1. atomic N adsorbed on bare Ni(100), coverage 1.04 per nm²: RPBE shortest bond from adsorbate N to surface Ni 1.85 angstrom